Computed values

[r2SCAN meta-GGA] tetragonal GaInCu2Pd2Hf2 in P-4m2, neutral gallium monovacancy (V_Ga), supercell size: 32 atoms, reference: pure elements: formation energy = 2.78 eV
[DFT (PBEsol)] tetragonal Al3Co2 in I4/mmm: density of states within about 0.4 eV of the Fermi level = 0.445 states/eV per atom, spin polarisation near the Fermi level = 1.47 %, largest spin moment on one atom = 0.571 μB